Calculated properties

formula; space group; case; method; result
SnSi7Ge3C5; Cm; -; LDA; "mean separation ⟨d⟩ between germanium and its 4 closest neighbors 2.317 Å; mean separation ⟨d⟩ between carbon and its 4 closest neighbors 1.989 Å"
CoAg; -; (11-20) film, about 8 Å thick, with Cu for the outermost Ag; RPBE; workfunction 4.12 eV